Simulation summary

crystal & space group & theory & E_form [eV per atom] \\
\hline
TiSiGe & F222 & PBE & -0.5 \\